First-principles data

SiC in F-43m, in tension along [100], other stresses relaxed by DFT-r2SCAN => d_min(Si–C) at peak stress (neighbor pairs of the unstrained lattice) 2.12 Å, longest Si-C distance at maximum stress among pairs that are neighbours in the undeformed lattice 2.12 Å